Calculated properties

1. γ-anhydrous calcium sulfate [P6222, No. 180]: r2SCAN meta-GGA average QTAIM atomic volume of Ca 12.0 Å3, average QTAIM atomic volume of S 3.4 Å3, average QTAIM atomic volume of O 15.9 Å3
2. tetragonal Ca2LaN [P4/nmm, No. 129]: r2SCAN+rVV10 average QTAIM atomic volume of Ca 31.3 Å3, average QTAIM atomic volume of La 23.6 Å3, average QTAIM atomic volume of N 17.9 Å3
3. trigonal CaMgPd2Al2 [P-3m1, No. 164]: r2SCAN meta-GGA average QTAIM atomic volume of Ca 15.0 Å3, average QTAIM atomic volume of Mg 5.7 Å3, average QTAIM atomic volume of Pd 33.5 Å3, average QTAIM atomic volume of Al 14.4 Å3
4. monoclinic RbCdMnCl5 [C2/c, No. 15]: r2SCAN+U+rVV10 average QTAIM atomic volume of Rb 27.9 Å3, average QTAIM atomic volume of Cd 16.1 Å3, average QTAIM atomic volume of Mn 14.3 Å3, average QTAIM atomic volume of Cl 33.4 Å3
5. Ca6PbO8 [Fm-3m]: r2SCAN meta-GGA average QTAIM atomic volume of Ca 11.9 Å3, average QTAIM atomic volume of Pb 13.8 Å3, average QTAIM atomic volume of O 16.8 Å3
6. GeSe [R3m]: r2SCAN meta-GGA average QTAIM atomic volume of Ge 19.7 Å3, average QTAIM atomic volume of Se 28.0 Å3
7. rhombohedral YZrZn17 [R3m, No. 160]: r2SCAN meta-GGA average QTAIM atomic volume of Y 16.1 Å3, average QTAIM atomic volume of Zr 17.0 Å3, average QTAIM atomic volume of Zn 14.9 Å3
8. Sr3GaP3 [Pnma]: r2SCAN+rVV10 average QTAIM atomic volume of Sr 19.8 Å3, average QTAIM atomic volume of Ga 16.1 Å3, average QTAIM atomic volume of P 35.5 Å3
9. orthorhombic BaTi6O11 [Cmc21, No. 36]: r2SCAN+U average QTAIM atomic volume of Ba 23.2 Å3, average QTAIM atomic volume of Ti 7.6 Å3, average QTAIM atomic volume of O 13.1 Å3
10. tetragonal TlBa2YCu2O7 [P4/mmm, No. 123]: r2SCAN+U average QTAIM atomic volume of Tl 19.1 Å3, average QTAIM atomic volume of Ba 22.0 Å3, average QTAIM atomic volume of Y 11.8 Å3, average QTAIM atomic volume of Cu 10.0 Å3, average QTAIM atomic volume of O 13.0 Å3
11. monoclinic RaCeCl4 [C2/c, No. 15]: r2SCAN+U average QTAIM atomic volume of Ra 30.9 Å3, average QTAIM atomic volume of Ce 21.7 Å3, average QTAIM atomic volume of Cl 32.1 Å3
12. monoclinic C12H20Cl2N2O2Pd [P21, No. 4]: r2SCAN+rVV10 average QTAIM atomic volume of N 11.8 Å3, average QTAIM atomic volume of H 6.6 Å3, average QTAIM atomic volume of Pd 19.2 Å3, average QTAIM atomic volume of C 8.0 Å3, average QTAIM atomic volume of O 15.4 Å3, average QTAIM atomic volume of Cl 30.8 Å3
13. monoclinic WSb2S [C2/m, No. 12]: r2SCAN meta-GGA average QTAIM atomic volume of W 14.8 Å3, average QTAIM atomic volume of Sb 29.7 Å3, average QTAIM atomic volume of S 23.0 Å3
14. tetragonal IrAu3Zn4 [P4/mmm, No. 123]: r2SCAN meta-GGA average QTAIM atomic volume of Ir 18.4 Å3, average QTAIM atomic volume of Au 19.6 Å3, average QTAIM atomic volume of Zn 10.8 Å3
15. triclinic Cr2TcAsO6 [P1, No. 1]: r2SCAN+U average QTAIM atomic volume of Cr 9.2 Å3, average QTAIM atomic volume of Tc 10.8 Å3, average QTAIM atomic volume of As 12.3 Å3, average QTAIM atomic volume of O 12.1 Å3
16. tetragonal Th5Ge4As [I4/m, No. 87]: r2SCAN meta-GGA average QTAIM atomic volume of Th 24.6 Å3, average QTAIM atomic volume of Ge 31.8 Å3, average QTAIM atomic volume of As 31.2 Å3
17. rhombohedral DyZnPO [R-3m, No. 166]: r2SCAN meta-GGA average QTAIM atomic volume of Dy 14.5 Å3, average QTAIM atomic volume of Zn 12.9 Å3, average QTAIM atomic volume of P 23.8 Å3, average QTAIM atomic volume of O 14.1 Å3
18. orthorhombic CrFe14Ir [Cmmm, No. 65]: r2SCAN meta-GGA average QTAIM atomic volume of Cr 11.0 Å3, average QTAIM atomic volume of Fe 11.6 Å3, average QTAIM atomic volume of Ir 18.6 Å3
19. CrGeTe3 [R-3]: r2SCAN+rVV10 average QTAIM atomic volume of Cr 12.7 Å3, average QTAIM atomic volume of Ge 19.7 Å3, average QTAIM atomic volume of Te 36.4 Å3
20. monoclinic In3AsSe3 [Cm, No. 8]: r2SCAN+rVV10 average QTAIM atomic volume of In 21.7 Å3, average QTAIM atomic volume of As 31.8 Å3, average QTAIM atomic volume of Se 35.8 Å3
21. CuSbTe3 [P21/m]: r2SCAN+rVV10 average QTAIM atomic volume of Cu 14.0 Å3, average QTAIM atomic volume of Sb 26.8 Å3, average QTAIM atomic volume of Te 33.9 Å3
22. orthorhombic Sr2PN3 [Cmce, No. 64]: r2SCAN meta-GGA average QTAIM atomic volume of Sr 16.8 Å3, average QTAIM atomic volume of P 3.9 Å3, average QTAIM atomic volume of N 16.4 Å3
23. hexagonal TiCuIn [P63/mmc, No. 194]: r2SCAN meta-GGA average QTAIM atomic volume of Ti 12.4 Å3, average QTAIM atomic volume of Cu 16.5 Å3, average QTAIM atomic volume of In 21.2 Å3
24. orthorhombic Ca3Au3Sn2 [Cmcm, No. 63]: r2SCAN meta-GGA average QTAIM atomic volume of Ca 15.0 Å3, average QTAIM atomic volume of Au 32.7 Å3, average QTAIM atomic volume of Sn 27.8 Å3
25. YbGeTe3 [P-31m]: r2SCAN+rVV10 average QTAIM atomic volume of Yb 17.1 Å3, average QTAIM atomic volume of Ge 19.8 Å3, average QTAIM atomic volume of Te 41.8 Å3
26. orthorhombic Ba3SiN3H [Cmce, No. 64]: r2SCAN meta-GGA average QTAIM atomic volume of Ba 26.1 Å3, average QTAIM atomic volume of Si 3.5 Å3, average QTAIM atomic volume of N 18.0 Å3, average QTAIM atomic volume of H 14.7 Å3
27. LiIn [Fd-3m]: r2SCAN meta-GGA average QTAIM atomic volume of Li 4.1 Å3, average QTAIM atomic volume of In 35.6 Å3
28. V2Rh3 [Immm]: r2SCAN meta-GGA average QTAIM atomic volume of V 9.5 Å3, average QTAIM atomic volume of Rh 16.2 Å3
29. orthorhombic La2CoRu2 [Immm, No. 71]: r2SCAN meta-GGA average QTAIM atomic volume of La 21.9 Å3, average QTAIM atomic volume of Co 16.3 Å3, average QTAIM atomic volume of Ru 22.6 Å3
30. tetragonal Sr2Pd4As3P [P-4m2, No. 115]: r2SCAN meta-GGA average QTAIM atomic volume of Sr 18.0 Å3, average QTAIM atomic volume of Pd 19.5 Å3, average QTAIM atomic volume of As 20.8 Å3, average QTAIM atomic volume of P 19.1 Å3
31. monoclinic VPO4·H2O [C2/c, No. 15]: r2SCAN+U average QTAIM atomic volume of V 8.1 Å3, average QTAIM atomic volume of H 1.5 Å3, average QTAIM atomic volume of P 2.7 Å3, average QTAIM atomic volume of O 14.8 Å3
32. Sr2Ir3AgGe4 [P-4m2]: r2SCAN meta-GGA average QTAIM atomic volume of Sr 17.4 Å3, average QTAIM atomic volume of Ir 24.4 Å3, average QTAIM atomic volume of Ag 19.1 Å3, average QTAIM atomic volume of Ge 16.8 Å3